The etch step (*Si)GeF3 + F(g) → *Si• + GeF4(g) (F• breaking the last Ge-Si back bond, from the Ge side; once the site has reacted with 2 F2; Ge in place of the reacting Si atom) on Si(100)-(2×1), with one F on each dimer atom (1.18 nm² cell) was studied in HSE06-D3(BJ)//r2SCAN+rVV10 (remark: this method missed its lab check on barriers; its electronic state is in doubt; no saddle was found; semilocal DFT tends to lower or remove radicals' barriers), where its overall barrier including desorption (largest rise from any state to a later one) equals 0.48 eV. The etch step (*O)SnF3 + HF(g) + H2O(g) → *OH + H2O(g) + SnF4(g) (HF breaking the last Sn-O back bond, with H2O as the proton's relay; once the site has reacted with 2 HF; Sn in place of the reacting Si atom; the site also has a dative bond to *OH) on α-cristobalite SiO2(101) with 4.9 single silanols per nm² (1.63 nm² cell) was studied in HSE06-D3(BJ)//r2SCAN+rVV10 (remark: r2SCAN+rVV10 missed its lab check on barriers; a barrierless path may exist; a better way to the gas may need less; a higher saddle may lie on the way; a lower adsorbed state, with the proton already passed, may exist; a proton is already shared or passed in the adsorbed state; other bonds change too; the saddle covers only a later part of the step), where its overall energy barrier (largest increase from any state to a subsequent one, including desorption) equals 2.70 eV.